DFT results

Zr2HfAl4C6 [No. 166] was studied in r²SCAN+SOC (remark: doubtful), where its mean density of states in a window of roughly ±0.4 eV centred on EF equals 0.123 states/eV per atom. Within PBEsol, GaSn6Ge8C3 [No. 1] (intermediate defect pair) is found to have a mean density of states in a window of roughly ±0.4 eV centred on EF of 0.121 states/eV per atom. A gallium-on-cobalt substitution (Ga_Co) (next to 12 Co) in AlCo7 [No. 225] (1/28 substitution) was studied in r2SCAN, where its mean density of states in a window of roughly ±0.4 eV centred on EF equals 0.663 states/eV per atom, its spin polarization near the Fermi level equals -56.56 % and its maximum site-projected spin moment equals 1.918 μB. Bismuth on the iridium site (site 2 of 2) in Ir<sub>3</sub>Fe [P4/mmm] (1 in 24) was studied in PBEsol, where its mean density of states in a window of roughly ±0.4 eV centred on EF equals 1.087 states/eV per atom, its spin polarization near the Fermi level equals 2.15 % and its maximum site-projected spin moment equals 2.473 μB. An antimony-on-yttrium substitution (Sb_Y) in yttrium disilicide (YSi2) [No. 191] (1/8 substitution) was studied in HSE06, where its mean density of states in a window of roughly ±0.4 eV centred on EF equals 0.457 states/eV per atom. Within vdW-DF-cx, GaRh2Hf [No. 123] is found to have a mean density of states in a window of roughly ±0.4 eV centred on EF of 0.492 states/eV per atom. Within HSE06, an iron-on-molybdenum substitution (Fe_Mo) (next to 2 Mo and 6 V) in Mo4V3 [No. 148] (1/16 substitution) is found to have a mean density of states in a window of roughly ±0.4 eV centred on EF of 0.501 states/eV per atom. A cobalt-on-nickel substitution (Co_Ni) in NiSr2Si3 [No. 25] (1/4 substitution) was studied in HSE06, where its mean density of states in a window of roughly ±0.4 eV centred on EF equals 0.312 states/eV per atom. Within r2SCAN, the neutral germanium vacancy (V_Ge) (site 3 of 15) in Ge15C [No. 1] (cell size N_atoms = 32) is found to have a mean density of states in a window of roughly ±0.4 eV centred on EF of 0.169 states/eV per atom. A zinc-on-gold substitution (Zn_Au) (next to 8 Au and 4 Nb) in Au3Nb [No. 123] (1/24 substitution) was studied in PBEsol, where its mean density of states in a window of roughly ±0.4 eV centred on EF equals 0.545 states/eV per atom. Within HSE12, Ti4TaAl5 [P2/m] is found to have a mean density of states in a window of roughly ±0.4 eV centred on EF of 0.458 states/eV per atom. The neutral barium vacancy (V_Ba) (next to 4 Ba and 8 Sr) in ordered Ba2.5Sr2.5Mg [No. 12] (cell size N_atoms = 36) was studied in HSE12, where its mean density of states in a window of roughly ±0.4 eV centred on EF equals 1.060 states/eV per atom. Ge3C2 [I-4m2] was studied in MVS, where its mean density of states in a window of roughly ±0.4 eV centred on EF equals 0.060 states/eV per atom. A neutral Ni interstitial in TiMoNi4Si9 [Cm] (45-atom cell) was studied in HISS, where its mean density of states in a window of roughly ±0.4 eV centred on EF equals 0.256 states/eV per atom. Zn3Cu2Ni [No. 164] was studied in HSE06, where its mean density of states in a window of roughly ±0.4 eV centred on EF equals 0.263 states/eV per atom. A cobalt-on-nickel substitution (Co_Ni) in ZnCuNiZr [No. 216] (1/8 substitution) was studied in r²SCAN+rVV10, where its mean density of states in a window of roughly ±0.4 eV centred on EF equals 0.628 states/eV per atom, its spin polarization near the Fermi level equals 1.65 %, its total magnetic moment per cell equals 0.691 μB and its maximum site-projected spin moment equals 1.603 μB. The neutral carbon vacancy (V_C) (next to 3 Mo and 3 Nb) in ordered Ta0.5Nb0.5MoC [No. 156] (cell size N_atoms = 24) was studied in HSE06, where its mean density of states in a window of roughly ±0.4 eV centred on EF equals 0.401 states/eV per atom. Mn substituting for Hf (site 1 of 3) in HfTaC2 [P3m1] (1 in 9) was studied in mBEEF (remark: doubtful: the run may have ended in a false, metastable or unconverged electronic or spin state), where its mean density of states in a window of roughly ±0.4 eV centred on EF equals 0.277 states/eV per atom, its spin polarization near the Fermi level equals 1.98 %, its total magnetic moment per cell equals 0.211 μB and its maximum site-projected spin moment equals 0.125 μB. Within PBEsol, ordered Hf2Ge0.5Si0.5 [No. 124] (remark: doubtful) is found to have a mean density of states in a window of roughly ±0.4 eV centred on EF of 0.437 states/eV per atom. Within SG4, an aluminum-on-gallium substitution (Al_Ga) (site 2 of 3) in Ga4Ni3RuY2 [No. 115] (1/16 substitution) is found to have a mean density of states in a window of roughly ±0.4 eV centred on EF of 0.602 states/eV per atom. Within LDA, a neutral H interstitial in Sr2PdGa3 [P-6m2] (24-atom cell) is found to have a mean density of states in a window of roughly ±0.4 eV centred on EF of 0.515 states/eV per atom. The neutral lanthanum vacancy (V_La) in SnRhIrLaP [No. 129] (cell size N_atoms = 30) was studied in r²SCAN+SOC, where its mean density of states in a window of roughly ±0.4 eV centred on EF equals 0.467 states/eV per atom. Neutral oxygen at an interstitial site (O_i) in CuAu6Pd [No. 123] (cell size N_atoms = 32) was studied in r2SCAN, where its mean density of states in a window of roughly ±0.4 eV centred on EF equals 0.301 states/eV per atom. A neutral Ir vacancy in Ba2IrCu [R3m] (28-atom cell) was studied in optB88-vdW, where its mean density of states in a window of roughly ±0.4 eV centred on EF equals 0.630 states/eV per atom.